At the r²SCAN level, tetragonal Cu1 Hg1 O2 [I41/a] shows a lead of parallel spins over the best other order of -34 meV per magnetic atom. According to r²SCAN, trigonal Cl6 In1 Na1 V2 [P312] has a volume of 25 Å³/atom. According to HSE06, BaMn2S3 [Cmcm] has a calculated band gap of 2.8 eV. At the r²SCAN+rVV10 level, orthorhombic Cr1 I3 Rb1 [Pnma] (remark: the magnetic order is undecided) shows a net magnetic moment of 0.8 μB/atom. At the r²SCAN level, rhombohedral Cr1 F6 Mo1 [R-3] shows a magnetisation μ0M in r2SCAN of 0.00 T. According to r²SCAN+rVV10, harmonic, cubic Rb2TiF6 has a lowest optical phonon at Γ (negative if imaginary) by r2SCAN of 72 cm⁻¹, a highest phonon at Γ without the LO shift by r2SCAN of 602 cm⁻¹, a lowest phonon among the waves that double the cell (negative if imaginary) by r2SCAN of 37 cm⁻¹, a most imaginary phonon (negative, or 0 if there is none) by r2SCAN of 0 cm⁻¹, a top of the phonon spectrum by r2SCAN of 663 cm⁻¹ and a mean phonon frequency by r2SCAN of 244 cm⁻¹. At the PBEsol+U+V (U and V by linear response) level, rhombohedral Li1 Ni2 O4 [R-3m] (element: Ni) shows a largest moment of an atom by PBEsol+U+V of 1.66 μB. According to r²SCAN, tetragonal B1 H1 Ir1 La1 [P4/nmm] has a volume of 15 Å³/atom.